Computed values

According to hybrid DFT (HSE06), cubic Cs$_{2}$PtF$_{6}$ (space group No. 225) (keeping the Cs$_{2}$NiF$_{6}$ lattice) has a calculated band gap of 4.87 eV.
According to DFT (LDA), GeSnC (space group I41md) (remark: doubtful: it relaxed to a cell whose proportions differ from the given one's by over 8%) has a volume of 18.1 Å³/atom.
At the r2SCAN+D3(BJ) level, monoclinic C$_{10}$H$_{10}$Br$_{4}$N$_{2}$Zn (space group No. 14) (keeping the C$_{10}$H$_{10}$Cl$_{4}$N$_{2}$Zn lattice) (remark: doubtful) shows a hole mass (harmonic mean over directions) of 3.354 m_e.
At the revTPSS level, cubic BN shows an onset of strong absorption (10 per μm) of 9.139 eV, a reflectance at 589 nm of 13.66 %, a refractive index at 589 nm of 2.172, an extinction coefficient at 589 nm of 0.000, a refractive index at 193 nm of 2.448 and an extinction coefficient at 193 nm of 0.000. Measurements on it find a refractive index of 2.117 (cubic (zincblende), at 589 nm, 300 K).
According to DFT (r2SCAN), orthorhombic CuNiO$_{2}$ (space group No. 47) (uniaxially strained by +0.5% along [010]) has a lattice constant a of 2.797 Å, a lattice constant b of 2.885 Å, a lattice constant c of 15.16 Å, a density of 6.283 g/cm³, a mean distance to the nearest neighbour of 1.890 Å and a shortest distance from Ni to its first shell of neighbours of 1.863 Å.
According to EAM (force field), tetragonal ZrAu$_{4}$ (space group No. 87) (-1% equibiaxial strain in (001)) has an energy relative to the unstrained cell of 0.173 meV/atom and a mean in-plane stress, positive in tension of -0.214 GPa.
According to optPBE-vdW, monoclinic Ni$_{2}$Fe (space group No. 10) ([010]–[001] shear strain: +1.8%) has a density of states within about 0.2 eV of the Fermi level of 0.912 states/eV per atom, a spin polarisation near the Fermi level of -62.47 % and a largest spin moment on one atom of 2.571 μB.
According to HSE06+D3(BJ), C12H6Se6 (space group C2/c) (at 8 GPa) (remark: doubtful: the cell isn't fully relaxed) has a calculated band gap of 1.05 eV.
At the DFT (r2SCAN) level, hexagonal BaMoSe$_{3}$ (space group No. 194) shows a net moment of 0.30 μB/atom.
At the vdW-DF3-opt2 level, tetragonal La$_{2}$Cr$_{2}$CSi$_{2}$ (space group No. 139) (pressurized to 6 GPa) shows a calculated band gap of 0.00 eV.
According to DFT (r2SCAN), Mg3Cd2Zn3O8 (space group Cm) has a hole mass (harmonic mean over directions) of 1.039 m_e.
According to DFT (r2SCAN), HgSc4P4Te (space group R3m) has a volume of 20.6 Å³/atom.
According to DFT (PBEsol), CsRbZn2Bi2 (space group P4mm) has a bulk modulus of 17 GPa.
At the revTPSS level, rhombohedral KBa$_{2}$O$_{6}$I (space group No. 148) (remark: doubtful: it includes the strain energy of another functional's geometry) shows an energy of formation of -1.82 eV/atom.
At the HSE06+D3 level, monoclinic ZrS$_{3}$ (space group No. 11) shows a calculated band gap of 1.98 eV. Measurements on it find an optical gap of 2.17 eV (monoclinic, single crystal, optical transmission).
At the MS-PBEl level, hexagonal Mn$_{3}$Ge (space group No. 194) (uniaxially strained by +0.75% along [0001]) shows a net moment of 2.47 μB/atom. Measurements on unstrained Mn3Ge (D0_22, I4/mmm) find a saturation moment per atom of 0.23 μB (298 K, composition Mn3.4Ge).